Calculated properties

crystal; space group; system; theory; remark; result
AuCr4GaS8; F-43m; Co substituting for Au, 1 in 4; HSE06; "not the ground state; doubtful: it includes the strain energy of another functional's geometry"; energy of substitution -1.06 eV
Ti3Pt2NiSi3; Imm2; -; SevenNet-l3i5+D3(BJ) (machine-learned potential); without LO-TO splitting; ω_max(Γ) 361 cm-1
rock-salt GaN; Fm-3m; Ag substituting for Ga, 1 in 16; r2SCAN; -; "lattice parameter a 4.245 Å; average nearest-neighbor distance at the 6-coordinate dopant site 2.231 Å; relative change in volume per atom 2.048 %"
tetragonal Hf4CuZn3; No. 123; (110) slab, 11.4 Å film; BEEF-vdW; -; work function φ 4.35 eV
orthorhombic ordered Hf0.5Ti0.5Te2; No. 74; Hf-site Sc, 1 in 4; PET-OMat-S (machine-learned potential); -; energy of substitution -0.65 eV
tetragonal MnNi2Ga3; No. 123; (110) slab, 7.7 Å film; r2SCAN; doubtful; DOS near EF (about ±0.2 eV) 0.491 states/eV per atom
monoclinic InAl3N3As; No. 6; As-site Se, 1 in 4; HSE06; -; DOS near EF (about ±0.4 eV) 0.090 states/eV per atom
ZrTa3C4; Pmmm; neutral Ta vacancy (site 1 of 2), 32-atom cell, from the pure elements; PBEsol; doubtful; E_f 5.18 eV